Calculated properties

Within r2SCAN meta-GGA, La2CrRuO6 in P2_1/c is found to have a largest atomic moment of 2.33 μB, a magnetisation of 0.19 T and a lead of parallel spins over the best other order of -27 meV per magnetic atom.

Cs2Zr6TiTa2C6Bi4 in R-3 was studied in r2SCAN meta-GGA (remark: the magnetic order is undecided), where its largest atomic moment equals 0.05 μB, its magnetisation equals 0.02 T and its size of the spin polarisation at Fermi level equals 5 %.